{"formula": "Rh3Pt3Sn2", "sg": "Pmmm", "xc": "DFT (r2SCAN)", "B_0 [GPa]": 224}
{"formula": "Hg1 Mg1 S2", "sg": "R-3m", "xc": "DFT (r2SCAN)", "effective hole mass parallel to the ab plane [m_0]": 1.3, "c-axis hole mass m_h,c [m_0]": 1.0}
{"formula": "Zr6Co16Ge7", "sg": "Fm-3m", "xc": "DFT (r2SCAN)", "Co–Ge nearest-neighbor distance [angstrom]": 2.37, "Zr–Co nearest-neighbor distance [angstrom]": 2.79}
{"formula": "Ca1 In12 La3", "sg": "P4/mmm", "xc": "DFT (r2SCAN)", "modulus of elasticity in shear [GPa]": 28.0, "Young's modulus [GPa]": 71.1, "Poisson ratio": 0.27, "D_calc [g cm⁻³]": 7.11, "hydrostatic bulk modulus [GPa]": 51.1, "universal anisotropy index (5G_V/G_R + K_V/K_R − 6)": 0.09}